When a (001)-oriented surface of InSeO3F in P-1, triclinic (6.5 Å film) is calculated with r2SCAN, the E$_{vac}$ − E$_{CBM}$ is 3.3 eV.

We ran MS1 on the monoclinic RuPSe(010) surface in P2$_1$/c (11.8 Å film) and found that its computed band-gap energy is 0.2 eV.

When a neutral Ga self-interstitial (Ga$_{\mathrm{i}}$) in rhombohedral ScGaO$_3$ in R3 (40-atom cell) is calculated with r2SCAN, the computed maximum gap around the Fermi energy is 2.123 eV and the computed energy separation between the highest filled and lowest empty states is 0.953 eV.

We ran LAK on Sb substituting for Sn (11-fold site) in SrSn4 in C2/c (1 in 24) and found that its density of states within about 0.4 eV of the Fermi energy is 0.435 states/eV per atom.